Computed values

The reaction N-H* + MoCl5 → N-MoCl4* + HCl on (101) surface of α-cristobalite SiO$_{2}$ at a coverage of 4.9 NH$_{2}$ nm⁻² (surface cell area 1.63 nm²) was studied in r²SCAN+rVV10 (remark: the slab has a lower form; the surface is metastable, as it has a lower form), where its length of the new Mo-N bond in the product equals 1.82 Å.